Calculated properties

Within HSE06, CoCu2SiTe4 (I-42m) (remark: not the ground state) is found to have a net magnetic moment μ of 0.37 μ_B/atom.